## hydroxylated monoclinic HfO2(001) surface bearing 7.6 bridging OH per nm², reaction O-H* + BCl3 → O-BCl2* + HCl (first ligand exchange), 1.06 nm² cell
HSE06-D3(BJ)//r²SCAN+rVV10 results
calculated thin-slab Eg including surface states prior to reaction: 5.94 eV
highest occupied orbital energy E_HOMO of the unreacted slab (vacuum level at zero): -7.85 eV
E_LUMO − E_vac of the slab before reaction: -1.92 eV
calculated thin-slab band gap including surface states after the reaction and removal of any gaseous product: 5.45 eV
ε_HOMO of the product slab relative to the vacuum level after removal of any volatile product: -8.13 eV
slab LUMO energy relative to vacuum after the reaction step (any gaseous product removed): -2.69 eV

## amorphous Si2N2O with 1.7 NH2, 3.4 OH and 3.4 NH per nm², etch step (*N)(*O)2SiF + HF(g) + H2O(g) → (*O)2SiF2 + *NH + H2O(g) (HF breaking the Si-N back bond, with H2O as the proton's relay), at the Si that starts bonded to F at 1.59, O at 1.62, O at 1.62 and N at 1.70 Å, whose 1.70 Å bond breaks, 1.18 nm² cell
HSE06-D3(BJ)//r²SCAN+rVV10 results
remark: one patch of a glass that a learned potential made; one site of one small amorphous model; the surface is metastable, as it has a lower form
calculated Eg of the thin slab before reaction, surface states included: 5.28 eV
slab valence band maximum (VBM) including surface states, relative to vacuum, before reaction: -6.67 eV
vacuum-aligned LUMO level of the starting slab: -1.39 eV